{"formula": "PtCu3", "sg": "C2/m", "xc": "N12", "average volume per atom [A^3/atom]": 12.6}
{"formula": "RbLiZnF6", "sg": "P312", "xc": "DFT (LDA)", "remark": "without LO-TO splitting", "highest optical phonon frequency at Γ [cm⁻¹]": 506}
{"formula": "BaMg2Cu", "sg": "R3m", "xc": "DFT-PBEsol", "lowest ω_opt(Γ) (< 0 if imaginary) [cm⁻¹]": 70.92, "ρph(300 K) in the ab plane [μΩ·cm]": 23.63, "c-axis ρe-ph at 300 K [μΩ·cm]": 65.88, "e-ph coupling constant": 0.491, "electron mean free path at 300 K [nm]": 5.466}
{"formula": "PdAg3N", "sg": "Pm-3m", "xc": "DFT-PBEsol", "bulk elastic modulus [GPa]": 137}
{"formula": "MgHg2Be2S5", "sg": "Imm2", "xc": "DFT-HSE06", "lowest ω_opt(Γ) (< 0 if imaginary) [cm⁻¹]": 11.35}
{"formula": "CdInGa4", "sg": "I-4m2", "xc": "HISS", "average volume per atom [A^3/atom]": 20.9}
{"formula": "HfCoGa5", "sg": "P4/mmm", "xc": "DFT-PBEsol", "ρph(300 K) in the ab plane [μΩ·cm]": 12.29, "c-axis ρe-ph at 300 K [μΩ·cm]": 35.71, "e-ph coupling constant": 0.367, "electron mean free path at 300 K [nm]": 8.562}
{"formula": "Cs2SrMnBr6", "sg": "Fm-3m", "xc": "MACE-MPA-0 (machine-learned potential)", "average volume per atom [A^3/atom]": 37.6}
{"formula": "YRuIrSi2", "sg": "I-4m2", "xc": "DFT-PBEsol", "lowest ω_opt(Γ) (< 0 if imaginary) [cm⁻¹]": 135.8, "ρph(300 K) in the ab plane [μΩ·cm]": 14.80, "c-axis ρe-ph at 300 K [μΩ·cm]": 6.761, "e-ph coupling constant": 0.225, "electron mean free path at 300 K [nm]": 13.51}
{"formula": "TiNi2", "sg": "Fd-3m", "case": "uniaxial [001] strain of -1.6%", "xc": "PBEsol+DMFT", "largest long-lived d-shell local moment in the paramagnetic state [μ_B]": 0.271, "maximum equal-time d-shell moment [μ_B]": 1.654, "ratio of the quasiparticle effective mass to the band mass": 1.345}
{"formula": "SrGa2P2", "sg": "R-3m", "xc": "DFT-r2SCAN", "CBM effective mass [m0]": 0.35}
{"formula": "CaBiAsO6", "sg": "P312", "xc": "DFT-PBEsol", "average volume per atom [A^3/atom]": 13.1}
{"formula": "SiGe", "sg": "P3m1", "case": "+1.5% biaxial strain in the (0001) plane", "xc": "DFT-r2SCAN", "out-of-plane strain ε⊥ for the (0001) orientation [%]": -0.446}
{"formula": "infinite-layer LaNiO2", "case": "-3% isotropic strain within the (100) plane", "xc": "MN15-L", "density of states N(E) averaged over approximately EF ± 0.2 eV [states/eV per atom]": 0.142, "spin polarization near the Fermi level [%]": -27.88, "maximum spin magnetic moment on a single atom [μ_B]": 1.076}
{"formula": "MgYAuGa", "sg": "F-43m", "case": "uniaxial [110] strain of -1%", "xc": "DFT-HSE06", "theoretical band-gap energy [eV]": 0.00}
{"formula": "Ag2Cu", "sg": "I4/mmm", "xc": "DFT-PBEsol", "average volume per atom [A^3/atom]": 14.9}